DFT results

[HLE17] cubic perovskite CsMnCl3: net magnetic moment μ = 0.00 μ_B/atom
[DFT-HSE06] TlInZn2Bi2 (Cm): mean density of states in a window of roughly ±0.4 eV centred on E_F = 0.347 states/eV per atom
[DFT-PBEsol] cubic TaMo3 (Fm-3m): ΔE_f = -0.12 eV atom⁻¹
[AM05] RbCd2Zn2As3 (P-4m2): ΔE_f = -0.19 eV atom⁻¹
[CHGNet 0.3.0 (machine-learned potential)] Fe (Fm-3m): elastic tensor component C11 = 40.30 GPa, elastic tensor component C12 = 63.30 GPa, elastic tensor component C44 = 67.34 GPa
[DFT (LDA)] VCo (Pm-3m), +1.5% uniaxial strain along [111]: net magnetic moment μ = 0.85 μ_B/atom
[GW (G0W0 from r2SCAN)] PbZnTe2 (I-42d): calculated lowest direct bandgap = 1.684 eV
[PET-OMAD-S (machine-learned potential)] monoclinic In2Se3S2 (Cm): VRH shear modulus G = 20.66 GPa, Hill Young's modulus E_H = 48.90 GPa, ν_H = 0.183, isotropic aggregate V_P = 3.261 km/s, v_t (polycrystal) = 2.031 km/s, elastic Debye temperature θ_D = 227.5 K